DFT results

Hf3Ti2Sb3 [P63/mcm], (10-10) surface; DFT-r2SCAN; surface energy 1.09 J/m²
NdVO3 [Pnma]; DFT-HSE06; energy of formation -3.21 eV per atom
InScSe$_{2}$ [R$\bar{3}$m, #166]; DFT-HSE06; volume 25.6 Å³ per atom
Nb$_{4}$O$_{5}$ [P4$_{2}$/nmc, #137], (201) surface; DFT-r2SCAN (remark: on (201), with the saddle 0.11 eV below the gas); barrier to splitting gaseous H2 in r2SCAN 0 eV
BiMg$_{3}$Sb [P3m1, #156]; the study of doping limits (r2SCAN, against HSE06's band edges); n-type doping limit below the conduction-band bottom -0.377 eV
ordered SbTe$_{0.5}$S$_{2.5}$ [P2$_{1}$/m, #11]; DFT-HSE06; calculated band gap 2.24 eV
Fe$_{2}$CaB$_{6}$ [Immm, #71]; DFT-r2SCAN; bulk modulus 203 GPa
Sn$_{7}$Mg$_{16}$Ge$_{8}$SiP$_{32}$ [I$\bar{4}$, #82]; r2SCANh; calculated band gap with spin-orbit coupling 2.28 eV; density 3.17 g/cm³; energy above competing phases 8 meV/atom
wurtz-stannite SnCdLi$_{2}$S$_{4}$; G0W0 from r2SCAN (with r2SCAN's spin-orbit coupling added); calculated least direct gap by G0W0 with spin-orbit coupling 3.65 eV; calculated excess of the least direct gap over the band gap by G0W0 with spin-orbit coupling 0.00 eV
AlTi$_{4}$CO$_{2}$ [P6$_{3}$/mmc, #194]; DFT-r2SCAN; energy of formation -1.76 eV per atom
HgAu$_{7}$ [Fm$\bar{3}$m, #225], (110) surface; DFT-PBEsol; surface energy 0.99 J/m²
Zr$_{2}$Ba$_{2}$O$_{5}$ [P4/mmm, #123]; DFT-r2SCAN; volume 16.3 Å³ per atom
defect chalcopyrite In$_{2}$CdTe$_{4}$ [I$\bar{4}$, #82]; NEVPT2; energy of Co²⁺'s ⁴T1(F) band 0.707 eV; energy of Co²⁺'s ⁴T1(P) band 2.28 eV
Dy$_{3}$SbO$_{3}$ [C2/m, #12]; r2SCAN+rVV10, without spin-orbit coupling, averaged at 300 K, over all directions; mean hole mass 0.32 mₑ
Al$_{3}$Pt$_{2}$Sr [C2/m, #12], (11$\bar{3}$) surface; the study of adsorption in HSE06 (starting from r2SCAN's structures); adsorption energy of Cl by HSE06 -1.91 eV; adsorption energy of OH by HSE06 -1.79 eV; adsorption energy of Cl less that of OH by HSE06 -0.122 eV
Sr2Ir2Ge [C2/c]; DFT-r2SCAN; bulk modulus 88 GPa